Simulation summary

Within DFT (LDA), NaZn2Al2 (I4/mmm) is found to have a formation enthalpy of 0.1 eV/atom.
Sr2HfTiO6 (P4/mmm) (at 5 GPa) was studied in DFT-PBEsol, where its mean atomic volume equals 13 Å³/atom.